{"compound": "clean wurtzite ZnO(10-10)", "system": "ordered monolayer of the carboxylic acid C3H6O2 (R-COOH → RCOO* + H*, R = ethyl, H* on a surface anion), 3.98 molecules per nm², 2 per cell", "method": "optB88-vdW on rev-vdW-DF2 geometries", "remark": "not checked against measurements", "monolayer formation energy per molecule from the uncoated substrate and the vapor (negative values favorable) [eV]": -2.38}
{"compound": "bare (110)-oriented tantalum surface", "system": "ordered monolayer of the thiol C11H24OS (R-SH → RS* + ½ H2, R = 11-hydroxyundecyl), 4.35 molecules per nm², 1 per cell", "method": "r2SCAN+rVV10 on rev-vdW-DF2 geometries", "remark": "not checked against measurements", "monolayer formation energy per molecule from the uncoated substrate and the vapor (negative values favorable) [eV]": -3.94, "work function of the bare surface [eV]": 5.01}
{"compound": "bare (001)-oriented monoclinic HfO2 surface", "system": "ordered monolayer of the thiol C11H25NS (R-SH → RS* + H*, R = 11-aminoundecyl, H* on a surface anion), 2.53 molecules per nm², 2 per cell", "method": "r2SCAN+rVV10 on rev-vdW-DF2 geometries", "remark": "not checked against measurements; the surface may rebuild to a lower form", "monolayer formation energy per molecule from the uncoated substrate and the vapor (negative values favorable) [eV]": -2.68}